DFT results

A neutral vacancy on the Ag sublattice (V<sub>Ag</sub>) in trigonal Ag<sub>2</sub>Ge<sub>2</sub>LaSr in P-3m1 (24-atom cell, from the pure elements) was studied in PET-OMat-S (machine-learned potential), where its energy of formation equals 1.05 eV.

monoclinic AlAs<sub>2</sub>Ga<sub>2</sub>P in C2/m was studied in DFT (r2SCAN), where its computed band-gap energy equals 0.00 eV.

The (100) surface of WP2 in Cmc21 (6.3 Å film) was studied in GAM (remark: doubtful: it includes the strain energy of another functional's geometry), where its surface formation energy equals 2.25 J/m2.

Within BLYP, a neutral vacancy on the Sn sublattice (V<sub>Sn</sub>) in tetragonal CrPd<sub>6</sub>Sn in P4/mmm (32-atom cell) is found to have a DOS within ~0.4 eV of E<sub>F</sub> of 1.053 states/eV per atom, a spin polarisation near the Fermi level of 37.10 %, a total spin moment m<sub>s</sub> of the cell of 11.44 μ_B and a largest on-site spin moment of 3.006 μ_B.

Within DSH, a substitutional F impurity at the O site (F<sub>O</sub>) (site 1 of 2) in rhombohedral Al<sub>2</sub>FeLaO<sub>6</sub> in R3 (4.17% F) (remark: not the ground state; doubtful) is found to have a computed largest E<sub>g</sub> near the Fermi energy of 3.195 eV.

Within BEEF-vdW, a neutral Hf interstitial (Hf<sub>i</sub>) in tetragonal CHf<sub>2</sub>In<sub>2</sub>Ti<sub>4</sub> in I4/mmm (36-atom cell, from the pure elements) (remark: doubtful: it includes the strain energy of another functional's geometry) is found to have an energy of formation of 4.53 eV.

Within DFT (r2SCAN), a substitutional Au impurity at the Ir site (Au<sub>Ir</sub>) in trigonal Al<sub>6</sub>CoCu<sub>2</sub>Ir in P3m1 (1 in 4) is found to have a DOS within ~0.4 eV of E<sub>F</sub> of 0.232 states/eV per atom.

monoclinic CaLi<sub>2</sub>Mg<sub>2</sub>N<sub>6</sub>Si<sub>2</sub>Sr in C2 was studied in DFT (PBEsol), where its isotropic aggregate V<sub>P</sub> equals 7.721 km/s, its aggregate shear-wave velocity V<sub>S</sub> equals 4.549 km/s and its Debye temperature Θ<sub>D</sub> from the average sound velocity equals 656.8 K.

Within DFT (r2SCAN), the cubic BNb<sub>2</sub>Ru<sub>6</sub>(111) surface in Fm-3m (18.2 Å film) is found to have a workfunction of 4.95 eV.

Within DFT (PBEsol), a neutral vanadium-on-Zr antisite (site 2 of 2) in rhombohedral Hf<sub>3</sub>N<sub>8</sub>VZr<sub>4</sub> in R-3m (32-atom cell) is found to have a DOS within ~0.4 eV of E<sub>F</sub> of 0.363 states/eV per atom, a spin polarisation near the Fermi level of 12.50 %, a total spin moment m<sub>s</sub> of the cell of 4.945 μ_B and a largest on-site spin moment of 1.537 μ_B.

Within r²SCAN+SOC, orthorhombic NbTe<sub>5</sub> in Cmcm is found to have a DOS within ~0.4 eV of E<sub>F</sub> of 0.457 states/eV per atom.

Within PBEsol+DMFT, a neutral vacancy on the Fe sublattice (V<sub>Fe</sub>) (site 2 of 2) in orthorhombic Fe<sub>2</sub>Pt in Pnma (24-atom cell) is found to have a maximum PM-phase persistent d-shell moment of 2.448 μ_B and a largest equal-time local magnetic moment of any d shell of 2.737 μ_B.